Computed values

Task: estimate the r2SCAN+rVV10 result for W2MoAl3N6 (P3m1, #156).
Answer: density of states within about 0.4 eV of the Fermi energy 0.280 states/eV per atom, spin polarization near the Fermi level -26.57 % and maximum spin magnetic moment on a single atom 0.332 μB

Task: estimate the DFT-PBEsol result for Hf2Ta3NbC6 (P-1, #2).
Answer: density of states within about 0.4 eV of the Fermi energy 0.285 states/eV per atom

Task: estimate the DFT (r2SCAN) result for Nb_{Ta} in TaNi6Ga (P4/mmm, #123) (1 in 4) (remark: doubtful: the average over energy may be far from the value at the Fermi level itself, and can even change the other way).
Answer: density of states within about 0.4 eV of the Fermi energy 0.429 states/eV per atom

Task: estimate the DFT (r2SCAN) result for UMoB4 (Cmmm, #65).
Answer: density of states within about 0.4 eV of the Fermi energy 0.517 states/eV per atom

Task: estimate the AM05 result for Mo6PtNi (P4/mmm, #123).
Answer: density of states within about 0.4 eV of the Fermi energy 0.903 states/eV per atom

Q: What does DFT (r2SCAN) give for Ge_{Si} (6-fold site) in BaAu6Si8 (R-3, #148) (1 in 16)?
A: The density of states within about 0.4 eV of the Fermi energy is 0.341 states/eV per atom.

Q: What does hybrid DFT (HSE06) give for ZrPtPdIn (F-43m)?
A: The density of states within about 0.4 eV of the Fermi energy is 0.458 states/eV per atom.

Task: estimate the AM05 result for neutral V_{Zr} in ZrNb3C4 (R-3m, #166) (32-atom cell).
Answer: density of states within about 0.4 eV of the Fermi energy 0.342 states/eV per atom

Q: What does SOGGA11 give for Ta_{W} in WRh6Sn (P4/mmm, #123) (1 in 4)?
A: The density of states within about 0.4 eV of the Fermi energy is 0.717 states/eV per atom.

Q: What does OFR2 give for Pt2CuAl2 (P4/mbm)?
A: The density of states within about 0.4 eV of the Fermi energy is 0.245 states/eV per atom.

Q: What does DFT (r2SCAN) give for CaYZn4 (Immm, #71)?
A: The density of states within about 0.4 eV of the Fermi energy is 0.565 states/eV per atom.

Task: estimate the r2SCAN+D3(BJ)-ATM result for a neutral W vacancy (site 1 of 8) in W11Mo5 (Pm) (32-atom cell).
Answer: density of states within about 0.4 eV of the Fermi energy 0.472 states/eV per atom

Q: What does DFT (r2SCAN) give for neutral V_{Ir} (site 1 of 3) in Ti6Ir5 (Cmmm, #65) (33-atom cell)?
A: The density of states within about 0.4 eV of the Fermi energy is 0.774 states/eV per atom.

Q: What does DFT (r2SCAN) give for Pd_{Ir} (next to 12 Ir) in CrIr7 (Fm-3m, #225) (1 in 28)?
A: The density of states within about 0.4 eV of the Fermi energy is 0.778 states/eV per atom, the spin polarization near the Fermi level is 16.30 % and the maximum spin magnetic moment on a single atom is 2.738 μB.

Q: What does optB88-vdW give for P_{As} (4-fold site) in CaPdAs2 (P21/m, #11) (1 in 16)?
A: The density of states within about 0.4 eV of the Fermi energy is 0.347 states/eV per atom.

Q: What does DFT (LDA) give for C_{P} (site 1 of 2) in La4SbP2Se (P2/m, #10) (1 in 8)?
A: The density of states within about 0.4 eV of the Fermi energy is 0.270 states/eV per atom.

Task: estimate the DFT (r2SCAN) result for a neutral Tl vacancy in a sheet of RuTlOCl4 (28-atom cell).
Answer: density of states within about 0.4 eV of the Fermi energy 0.459 states/eV per atom

Task: estimate the DFT-PBEsol result for Pd_{Pt} (site 2 of 2) in IrPt4Ni5 (P4/mmm, #123) (6.25% Pd).
Answer: density of states within about 0.4 eV of the Fermi energy 1.525 states/eV per atom, spin polarization near the Fermi level -17.65 %, net μ_spin per cell 9.729 μB and maximum spin magnetic moment on a single atom 0.627 μB

Task: estimate the DFT (r2SCAN) result for Zr_{In} in CsCl-type RhIn (Pm-3m, #221) (6.25% Zr).
Answer: density of states within about 0.4 eV of the Fermi energy 0.494 states/eV per atom

Task: estimate the GFN1-xTB (tight binding) result for P_{Ge} in GeSi12C (R3m, #160) (1 in 4).
Answer: density of states within about 0.4 eV of the Fermi energy 0.174 states/eV per atom

Q: What does optB88-vdW give for Ca substituting for Ba in BaSn2Ge2 (I4/mmm) (1 in 5)?
A: The density of states within about 0.4 eV of the Fermi energy is 0.442 states/eV per atom.

Q: What does DFT (LDA) give for Hf6In5Sb (Cmmm)?
A: The density of states within about 0.4 eV of the Fermi energy is 0.631 states/eV per atom.

Q: What does hybrid DFT (HSE06) give for Ga_{Si} (site 7 of 8) in Si8Ge5Sn3 (Cm, #8) (1 in 16)?
A: The density of states within about 0.4 eV of the Fermi energy is 0.069 states/eV per atom.

Task: estimate the DFT (r2SCAN) result for Hf3Ru3Ge2Si (P-62m, #189).
Answer: density of states within about 0.4 eV of the Fermi energy 0.400 states/eV per atom

Task: estimate the DFT (r2SCAN) result for O_{N} in MgY2AlN (P4/mmm, #123) (1 in 8).
Answer: density of states within about 0.4 eV of the Fermi energy 0.247 states/eV per atom

Task: estimate the hybrid DFT (HSE06) result for neutral V_{Ba} in BaPdP (P213, #198) (24-atom cell).
Answer: density of states within about 0.4 eV of the Fermi energy 0.361 states/eV per atom

Q: What does r2SCAN+D3(BJ) give for a neutral vanadium self-interstitial in vanadium trifluoride (Pm-3m, #221) (32-atom cell)?
A: The density of states within about 0.4 eV of the Fermi energy is 0.655 states/eV per atom, the spin polarization near the Fermi level is 100 %, the net μ_spin per cell is 21 μB and the maximum spin magnetic moment on a single atom is 2.838 μB.

Q: What does HISS give for rhombohedral elemental bismuth (remark: doubtful)?
A: The density of states within about 0.4 eV of the Fermi energy is 0.089 states/eV per atom.

Task: estimate the DFT-PBEsol result for neutral H_{i} in Sr3Fe2O4Cl2 (I4/mmm, #139) (33-atom cell).
Answer: density of states within about 0.4 eV of the Fermi energy 0.334 states/eV per atom, spin polarization near the Fermi level -75.06 %, net μ_spin per cell 18.48 μB and maximum spin magnetic moment on a single atom 2.936 μB

Task: estimate the DFT (r2SCAN) result for a neutral C-on-Ge antisite (site 3 of 6) in Ge6Si5C3 (Cm) (28-atom cell).
Answer: density of states within about 0.4 eV of the Fermi energy 0.050 states/eV per atom

Q: What does r2SCAN+SOC give for ZrPt2Ag (I4/mmm, #139)?
A: The density of states within about 0.4 eV of the Fermi energy is 0.357 states/eV per atom.

Task: estimate the r2SCAN+D3(BJ)-ATM result for neutral N_{i} in Au12CuIn3 (Amm2, #38) (32-atom cell).
Answer: density of states within about 0.4 eV of the Fermi energy 0.289 states/eV per atom